monoclinic HfO₂ [P2₁/c, No. 14], pair made of a Mg atom occupying a Hf lattice site and a C atom occupying an O lattice site, charge -1, spin 1/2, on the O site with 3 Hf at a mean 2.08 Å, about C1 symmetry, nucleus: O with 4 Hf at 2.11 to 2.28 Å, 2.54 Å from the atom with the most spin by r2SCAN on HSE06 geometries (remark: this charge is never the stable one; in a test radical the isotropic part was over 25% off the all-electron value) -> isotropic ¹⁷O hyperfine coupling a -18.4 MHz, axial ¹⁷O hyperfine coupling b (A∥ = a + 2b) -4.80 MHz
sapphire (Al₂O₃), pair made of a Zr atom occupying an Al lattice site and a Ca atom occupying an Al lattice site, charge -1, spin 1/2, about C3 symmetry, nucleus: O with 4 Al at 1.86 to 1.98 Å, 3.42 Å from the atom with the most spin, mean of 3 alike by r2SCAN on HSE06 geometries (remark: in a test radical the isotropic part was over 25% off the all-electron value) -> isotropic ¹⁷O hyperfine coupling a -5.72 MHz, axial ¹⁷O hyperfine coupling b (A∥ = a + 2b) -0.90 MHz